Computed values

Compound  Space group  Method  Result
Sc3Pd2Ag3  P-62m  r2SCAN meta-GGA  interband imaginary permittivity ε″ at 0.5 eV 87; interband imaginary permittivity ε″ at 0.75 eV 42; interband imaginary permittivity ε″ at 1 eV 30; interband imaginary permittivity ε″ at 1.25 eV 20; interband imaginary permittivity ε″ at 1.5 eV 23; interband imaginary permittivity ε″ at 2 eV 14
LaRhTe  P3m1  r2SCAN meta-GGA  interband imaginary permittivity ε″ at 3 eV 12; interband imaginary permittivity ε″ at 5 eV 9.1